Calculated properties

Within HSE06 hybrid DFT, Ga-site Ni in alpha-GaN (charge 0, spin 3/2, about C3v symmetry, nucleus: Ni with 4 N at 1.94 to 1.95 Å, part of the defect and with the most spin) (remark: transition-metal guests' couplings missed their lab check; the orbital term is left out, and may be large) is found to have a b(⁶¹Ni) (A∥ = a$_{iso}$ + 2b) of 0.80 MHz.
Within r²SCAN on HSE06 geometries, Hf-site Ni in monoclinic HfO$_2$ in P2$_1$/c (charge 0, spin 1, about C1 symmetry, nucleus: Ni with 6 O at 1.86 to 2.18 Å, part of the defect and with the most spin) (remark: transition-metal guests' couplings missed their lab check; the ground state is unsure; the orbital term is left out, and may be large) is found to have a b(⁶¹Ni) (A∥ = a$_{iso}$ + 2b) of -32.1 MHz.
A Ni interstitial defect in 4H-SiC (4H polytype, charge +1, spin 1/2, about Cs symmetry, nucleus: Ni with 4 C at 1.90 to 2.07 Å and 6 Si at 2.22 to 2.37 Å, part of the defect and with the most spin) was studied in DD-PBE0 on HSE06 geometries (remark: transition-metal guests' couplings missed their lab check; the orbital term is left out, and may be large), where its b(⁶¹Ni) (A∥ = a$_{iso}$ + 2b) equals 50.0 MHz.